DFT results

r²SCAN+rVV10 run on wurtzite ZnO doped with La (4.17% of cation sites), charge-compensated by cation vacancies (2.08% of cation sites), zero external stress, random alloy modelled by one Zn45La2O48 SQS finished: average bond length of La = 2.347 Å